DFT results

## Cl1 H4 Na5 [Immm]
SOGGA results
remark: without LO-TO splitting
top zone-centre optical mode: 826 cm⁻¹

## ordered Cs₀.₅Rb₀.₅SiH₂ [P1]
GGA-PBEsol results
⟨ε_∞⟩: 3.716
static refractive index n(0) averaged over directions: 1.928

## copper phosphide CuP [Cmcm]
mBEEF results
V/N: 15 Å³ per atom

## magnesium cadmium telluride MgCd₂Te₃ [Cmc2₁], -2.25% uniaxial strain along [001]
GGA-PBEsol results
lowest q = 0 optical phonon frequency ν_opt (minus sign if imaginary): 27.23 cm⁻¹